First-principles data

GGA-PBE gives LiH2OCl in Cmcm (+0.75% biaxial strain in the (100) plane) (remark: without LO-TO splitting) a highest zone-center phonon frequency of 3386 cm-1.